Computed values

At the WC level, GaSn (space group P63mc) shows a formation energy of 0.15 eV/atom.

At the PBE level, SnSi11 (space group Cm) (under uniaxial strain of -2.25% in the [001] direction) shows a longest distance from Si to its first shell of neighbours of 2.554 Å and a mean transverse strain of 0.457 %.